First-principles data

Task: estimate the DFT (r2SCAN) result for an O atom (bonded to 3 In and 1 Ga; 3.86 Å from the defect) at an O vacancy (charge 0; the missing O was bonded to 2 In, 1 Ga and 1 Zn; nearest metals Zn at 1.5 Å, In at 1.9 Å, Ga at 2.1 Å, In at 3.0 Å and Ga at 3.6 Å) in a-InGaZnO4 obtained at a quenching rate of 3 K ps⁻¹ (remark: such values missed their lab check; a learned potential made the glass; includes a lasting rearrangement of the glass).
Answer: ¹⁷O quadrupole coupling constant (C_Q) -2.43 MHz and quadrupole asymmetry parameter η 0.89

Task: estimate the detailed balance with unit sticking on r2SCAN+rVV10//rev-vdW-DF2 result for CH2C(OH)CHCO adsorbed on Ru(0001) (remark: the same calculation in rev-vdW-DF2 missed its lab check on binding energies).
Answer: log10(k_des/s⁻¹) at 200 °C -22.4, log10(k_des/s⁻¹) at 300 °C -15.0 and log10(k_des/s⁻¹) at 400 °C -9.9

Q: What does r2SCAN+rVV10 give for AlMe2Cl adsorbed on Ge(100)-(2×1), with one OH and one H on each dimer, and every OH on the same side of the row (intact molecule, surface coverage 0.78 nm^-2) (remark: not checked against measurements; counts from the monomer, though the vapour can be largely dimers)?
A: The adsorption energy (negative if bound) is -1.92 eV.

Q: What does transition-state theory on rev-vdW-DF2//r2SCAN+rVV10 (no better than guessing on published processes) give for the initial uptake of (cyclopentadienyl)tris(dimethylamido)hafnium after the inhibitor acetic acid (100 Pa; a layer with a one-molecule gap in each cell wherever it stays) on clean Cu(111) compared with amorphous SiO2 with an OH density of 4.1 nm⁻² (P_prec = 10 Pa) (remark: this method missed its lab check on sticking probabilities; first steps on ideal surfaces, not a film's selectivity; one patch of a glass that a learned potential made; the slab has a lower form; this approach missed its lab check on selectivity; uptake on Cu(111) is rough; uptake on SiO2 is rough)?
A: The decadic logarithm of the uptake rate ratio r(Cu(111))/r(SiO2) at 150 °C is -6.8.

Task: estimate the TASK on r2SCAN geometries result for 4H-SiC (P63mc) with In on 6.25% of the C sites (3.0×10²¹ cm⁻³) (periodic array of neutral dopants, site beside 4 Si (hexagonal), at the undoped r2SCAN lattice, site symmetry 3m, no spin-orbit coupling) (remark: not checked against measurements; another form is close in energy, and other methods may prefer it; one dopant per cell can't show mixed charge states).
Answer: number of free carriers per dopant atom in the host bands 0.00

Task: estimate the HSE06 on r2SCAN geometries result for O interstitial at the 90° Shockley partial dislocation in elemental silicon (Si) (Fd-3m, cubic) (Burgers vector 1/6⟨112⟩, line along ⟨110⟩, glide plane (111), core structure: glide set, with the single-period reconstruction, one defect per 15.4 Å of line) (remark: the same calculation in r2SCAN missed its lab check).
Answer: binding energy to the dislocation (positive = attractive) at a Fermi level 0.1 eV above the VBM 0.93 eV and binding energy to the dislocation (positive = attractive) at a Fermi level 0.98 eV above the VBM 0.93 eV

Task: estimate the RPBE//r2SCAN+rVV10 result for the ligand transfer F* + Sn(acac)2 → acac* + SnF(acac), which hands acac to a top Si atom (originally bonded to 3 N and 1 F) on (0001) surface of β-Si3N4 covered with 6.0 F/nm² and 6.0 NH/nm² (periodic surface cell, 1.50 nm² in area) (remark: r2SCAN+rVV10 missed its lab check on barriers; a lower path may exist).
Answer: activation barrier relative to the adsorbed state 2.82 eV, transition-state energy vs. reactants at infinite separation 3.26 eV, activation energy of the reverse reaction, measured from the adsorbed products 1.63 eV and effective barrier including desorption, defined as the largest rise from any state to a later state 3.26 eV

Task: estimate the r2SCAN+rVV10//rev-vdW-DF2 result for the reaction H2O* + Br* → HBr* + OH* on Si-terminated tetragonal MoSi2(112) (remark: the same calculation in rev-vdW-DF2 missed its lab check; a lower minimum lies just before the saddle; the top lies below the separated reactants or products).
Answer: activation energy E_a (reference: reactants adsorbed separately) 0.31 eV